Calculated properties

r²SCAN+rVV10 run on amorphous (ZrO₂)₀.₇₅(Al₂O₃)₀.₂₅ (remark: a learned potential made the glass) finished: density = 4.730 g/cm³, Young's modulus = 153 GPa, mean coordination of the cations = 5.78, mean bond length = 2.033 Å, formation energy = -3.50 eV/atom
r2SCAN meta-GGA run on amorphous Fe₆₈W₁₁Ta₅P₁₆ (remark: a learned potential made the glass) finished: density = 9.567 g/cm³, mean coordination = 12.4, mean bond length = 2.615 Å, formation energy = -0.00878 eV/atom
r²SCAN with HSE06's shift run on amorphous (SnO₂)₀.₄₉₇(Al₂O₃)₀.₁₅₃(In₂O₃)₀.₁₂₁(SiO₂)₀.₂₂₉ (remark: a learned potential made the glass) finished: calculated Tauc gap = 3.15 eV, refractive index at 633 nm = 1.868
r²SCAN with HSE06's shift run on amorphous (TiO₂)₀.₈₈₉(Ta₂O₅)₀.₁₁₁ (remark: a learned potential made the glass) finished: calculated Tauc gap = 4.03 eV, refractive index at 633 nm = 2.387
r²SCAN+rVV10 run on amorphous La54Zr32Si14 oxide (remark: a learned potential made the glass) finished: density = 5.616 g/cm³, Young's modulus = 91.2 GPa, mean coordination of the cations = 6.29, mean bond length = 2.301 Å, formation energy = -3.64 eV/atom
r²SCAN+rVV10 run on amorphous Si56Zr24Al20 oxynitride with 50% N (remark: a learned potential made the glass) finished: density = 3.663 g/cm³, Young's modulus = 164 GPa, mean coordination of the cations = 4.52, mean bond length = 1.878 Å, formation energy = -2.17 eV/atom
r²SCAN with HSE06's shift run on amorphous Si63Mg30B7 oxide (remark: a learned potential made the glass) finished: calculated Tauc gap = 6.41 eV, refractive index at 633 nm = 1.540
r²SCAN with HSE06's shift run on amorphous (HfO₂)₀.₇₄₂(Nb₂O₅)₀.₁₂₆(La₂O₃)₀.₀₆₉(Al₂O₃)₀.₀₆₃ (remark: a learned potential made the glass) finished: calculated Tauc gap = 4.51 eV, refractive index at 633 nm = 2.085
r²SCAN with HSE06's shift run on amorphous Ge39Si23Se38 (remark: a learned potential made the glass) finished: refractive index at 1550 nm = 3.535
r²SCAN with HSE06's shift run on amorphous (SiO₂)₀.₈₄₆(Al₂O₃)₀.₀₉₉(BaO)₀.₀₅₅ (remark: a learned potential made the glass) finished: calculated Tauc gap = 6.87 eV, refractive index at 633 nm = 1.503
r²SCAN+rVV10 run on amorphous Si₆C₇₈H₁₆ (at.%, ρ = 2.163 g/cm³) (remark: a learned potential made the glass) finished: Young's modulus = 212 GPa, mean coordination = 3.25, mean bond length = 1.528 Å, formation energy = 0.398 eV/atom, pressure = 1.2 GPa
r²SCAN+rVV10 run on amorphous Sb₅₂Te₄₈ (remark: a learned potential made the glass) finished: density = 5.992 g/cm³, Young's modulus = 23.6 GPa, mean coordination = 2.79, mean bond length = 2.909 Å, formation energy = 0.0300 eV/atom
r²SCAN with HSE06's shift run on amorphous Ge₃₂Sb₃₃Te₃₅ (remark: a learned potential made the glass; this method failed a lab check: Tauc gap, between like materials) finished: calculated Tauc gap = 0.317 eV
r²SCAN+rVV10 run on amorphous (ZrO₂)₀.₆₈₄(Nb₂O₅)₀.₂₁₇(La₂O₃)₀.₀₉₉ (remark: a learned potential made the glass) finished: density = 5.326 g/cm³, Young's modulus = 103 GPa, mean coordination of the cations = 6.41, mean bond length = 2.156 Å, formation energy = -3.41 eV/atom
r²SCAN+rVV10 run on amorphous (HfO₂)₀.₅₁₃(MgO)₀.₄₆₂(Nb₂O₅)₀.₀₂₆ (remark: a learned potential made the glass) finished: density = 7.052 g/cm³, Young's modulus = 136 GPa, mean coordination of the cations = 5.72, mean bond length = 2.069 Å, formation energy = -3.39 eV/atom
r2SCAN meta-GGA run on amorphous (SiO₂)₀.₇₄(CaO)₀.₂₁₉(Al₂O₃)₀.₀₄₂ (remark: a learned potential made the glass) finished: static dielectric constant = 5.89
r²SCAN+rVV10 run on amorphous Ge47Se30Te23 (remark: a learned potential made the glass) finished: density = 5.108 g/cm³, Young's modulus = 29.9 GPa, mean coordination = 2.93, mean bond length = 2.593 Å, formation energy = -0.0527 eV/atom
r2SCAN meta-GGA run on amorphous Ge29Ga14Te57 (remark: a learned potential made the glass) finished: static dielectric constant = 23.5
r2SCAN meta-GGA run on melt-quenched amorphous Nb2O5-doped HfO2 (6.4 mol% Nb2O5) (remark: a learned potential made the glass) finished: static dielectric constant = 21.7
r²SCAN with HSE06's shift run on amorphous Si₀.₈₅Y₀.₀₉Al₀.₀₆O₁.₀₂₃N₀.₆₀₁ (remark: a learned potential made the glass) finished: calculated Tauc gap = 4.82 eV, refractive index at 633 nm = 1.722
r2SCAN meta-GGA run on amorphous (SnO₂)₀.₄₈₉(MgO)₀.₂₉₈(ZnO)₀.₁₄₉(In₂O₃)₀.₀₆₄ (remark: a learned potential made the glass) finished: static dielectric constant = 13.9
r2SCAN meta-GGA run on amorphous Si39Ca34Al27 oxide (remark: a learned potential made the glass) finished: static dielectric constant = 7.80
r2SCAN meta-GGA run on amorphous In73W16Ga11 oxide (remark: a learned potential made the glass) finished: static dielectric constant = 17.2
r2SCAN meta-GGA run on amorphous Si₇₃H₂₇ (at.%, ρ = 2.068 g/cm³) (remark: a learned potential made the glass) finished: static dielectric constant = 12.6
r2SCAN meta-GGA run on amorphous (In₂O₃)₀.₂₉₃(SnO₂)₀.₃₂₉(Ga₂O₃)₀.₁₃₆(WO₃)₀.₂₄₃ (remark: a learned potential made the glass) finished: static dielectric constant = 14.9
r²SCAN+rVV10 run on amorphous Si₅₇N₂₀O₇H₁₆ (ρ = 2.303 g/cm³) (remark: a learned potential made the glass) finished: Young's modulus = 110 GPa, mean coordination = 3.58, mean bond length = 2.040 Å, formation energy = -0.503 eV/atom, pressure = -0.36 GPa
r2SCAN meta-GGA run on glassy B₂₁.₂Si₁₂.₄Na₆.₄O₅₉.₉ (remark: a learned potential made the glass) finished: static dielectric constant = 4.46
r²SCAN+rVV10 run on amorphous (TiO₂)₀.₄₆(HfO₂)₀.₂₇(ZrO₂)₀.₂₇ (remark: a learned potential made the glass) finished: density = 5.981 g/cm³, Young's modulus = 132 GPa, mean coordination of the cations = 6.20, mean bond length = 2.047 Å, formation energy = -3.51 eV/atom
r²SCAN+rVV10 run on amorphous Ge₁₅Te₇₈Se₇ (remark: a learned potential made the glass) finished: density = 5.459 g/cm³, Young's modulus = 19.5 GPa, mean coordination = 2.43, mean bond length = 2.706 Å, formation energy = 0.0617 eV/atom
r²SCAN with HSE06's shift run on amorphous (HfO₂)₀.₇₇(TiO₂)₀.₂₃ (remark: a learned potential made the glass) finished: calculated Tauc gap = 4.24 eV, refractive index at 633 nm = 2.181
r2SCAN meta-GGA run on amorphous W₅₀Si₁₁N₃₉ (remark: a learned potential made the glass) finished: density = 12.80 g/cm³, formation energy = -0.0581 eV/atom
r²SCAN with HSE06's shift run on amorphous In86Mg14 oxide (remark: a learned potential made the glass) finished: refractive index at 633 nm = 2.113